Simulation summary

Crystal	System	Method	Remark	Result
hydroxyl-covered m-HfO2(-111) with terminal OH at 2.3/nm², bridging OH at 2.3/nm² and H2O at 2.3/nm²	C atom (in C2H7N, which has no bond to the surface; bonded to 3 H and N; one of 2 alike) of reacted Hf(NMe2)4 (split into C6H19HfN3 (with H from the slab, on Hf and O) and C2H7N (with H from the slab, with no bond to the surface)), at a coverage of 0.76/nm²	r²SCAN ΔSCF on r²SCAN+rVV10 geometries	not checked against measurements; other products may be lower	core-level C 1s binding-energy shift (relative to C bonded to 3 H and N in gaseous Hf(NMe2)4, a mean over 8 such atoms) 0.31 eV; initial-state part of the C 1s shift (relative to C bonded to 3 H and N in gaseous Hf(NMe2)4, a mean over 8 such atoms) 1.03 eV; final-state (screening) part of the C 1s shift (relative to C bonded to 3 H and N in gaseous Hf(NMe2)4, a mean over 8 such atoms) -0.72 eV
α-cristobalite SiO2 (101) with silanol number α_OH = 4.9 nm⁻² (single silanols)	C atom (in C2H6GaO3; bonded to 3 H and Ga) of the adsorbed product of the step O-GaMe2* + O3 → O-GaMe(OOOMe)* (earlier: GaMe3 binds at O-H and loses Me as CH4), at a coverage of 0.61/nm²	PBEsol ΔSCF on r²SCAN+rVV10 geometries	not checked against measurements; the product may have lower forms	core-level C 1s binding-energy shift (relative to C bonded to 3 H and Ga in gaseous GaMe3) 0.20 eV